We ran r2SCAN+rVV10 on orthorhombic Pd3Ag5 in Cmmm, No. 65 and found that its atomic volume is 16.0 Å^3/atom.